With r²SCAN+rVV10, we obtain for the reaction Si-O + H2 → Si-H + H-O of one molecule with one Si-O bond in organosilica glass (SiCOH) with equimolar CH3 and Si (model composition Si<sub>22</sub>C<sub>22</sub>O<sub>33</sub>H<sub>66</sub>) (attack at Si bearing 3 O and 1 C, leaving O attached to 2 Si with a bond angle of 135°, at one 1.63 Å bond selected for a low-energy product) (remark: not checked against measurements; the glass is a bond-switching model) an insertion energy of the intact molecule from the gas phase to a site beside the bond in the empty glass of 0.25 eV. With r2SCAN, we obtain for an In atom (bonded to 5 O; 3.20 Å from the defect) at interstitial H (charge -1; as a hydroxyl; nearest metals Ga at 2.4 Å, In at 2.6 Å, In at 2.7 Å, In at 3.2 Å and In at 3.2 Å) in amorphous In-Ga-Zn-O (In:Ga:Zn = 2:2:1) (remark: such values missed their lab check, which had only other elements; a learned potential made the glass; metals trap two of the electrons, and in HSE06 such forms are almost never as stable as charge +1; includes a lasting rearrangement of the glass) a nuclear quadrupole interaction constant C_Q(¹¹⁵In) of 298 MHz and a quadrupolar asymmetry parameter η<sub>Q</sub> of 0.32.